- rhombohedral FeCo2Ni2 [R3m, #160], (0001)-plane biaxial strain: -0.75%: hybrid DFT (HSE06) (remark: doubtful) mean in-plane stress, positive in tension -3.576 GPa
- tetragonal CoNiP [P4/nmm, #129], (100)-plane biaxial strain: +3%: DFT (r2SCAN) mean in-plane stress, positive in tension 9.724 GPa
- cubic CoRu2Sb [Fm-3m, #225], (111)-plane biaxial strain: +1%: r2SCAN+rVV10 mean in-plane stress, positive in tension 4.069 GPa
- cubic CrAl [Fd-3m, #227], (110)-plane biaxial strain: +1.5%: DFT (PBEsol) mean in-plane stress, positive in tension 3.677 GPa
- tetragonal NiPd2Fe [P4/mmm, #123], (001)-plane biaxial strain: +2%: DFT (r2SCAN) mean in-plane stress, positive in tension 3.346 GPa
- orthorhombic PbMgSn3Se2Te3 [Amm2, #38], (001)-plane biaxial strain: +1%: DFT (PBEsol) mean in-plane stress, positive in tension 1.293 GPa
- trigonal Ge3S4Te2 [P3m1, #156], (0001)-plane biaxial strain: +1%: r2SCAN+D3(BJ) (remark: doubtful) mean in-plane stress, positive in tension 1.494 GPa
- tetragonal WFe2Ni [P4/mmm, #123], (001) biaxial strain, ε_∥ = +1.6%, ε_⊥ = 0: DFT (PBEsol) mean in-plane stress, positive in tension 9.042 GPa
- orthorhombic Ni2Cu3 [Immm, #71], (100)-plane biaxial strain: -1%: HISS mean in-plane stress, positive in tension -3.070 GPa
- trigonal Co2Pt [P-3m1, #164], (0001)-plane biaxial strain: +2%: WC mean in-plane stress, positive in tension 8.767 GPa
- trigonal In6N4PAs [P3m1, #156], (0001)-plane biaxial strain: -1%: mBEEF mean in-plane stress, positive in tension -1.686 GPa
- tetragonal IrMn [P4/mmm, #123], (001)-plane biaxial strain: +1.5%: BEEF-vdW mean in-plane stress, positive in tension 4.166 GPa
- Pb5CdSeTe5 [P3m1], -2.4% biaxial strain in the (0001) plane, other dimensions held: DFT (PBEsol) mean in-plane stress, positive in tension -2.837 GPa
- FeCo2Ni [I-4m2], -0.8% biaxial strain in the (001) plane: DFT (r2SCAN) mean in-plane stress, positive in tension -1.229 GPa
- HfSiSe [P4/nmm], +2% biaxial strain in the (100) plane: DFT (LDA) mean in-plane stress, positive in tension 4.337 GPa
- Zn2GaAl [C2/m], +2.4% biaxial strain in the (001) plane, other dimensions held: DFT (r2SCAN) mean in-plane stress, positive in tension 4.260 GPa